compound, symmetry, theory, calculated E_gap [eV]
ZnThN2, Pmmn, RS-DDH, 1.3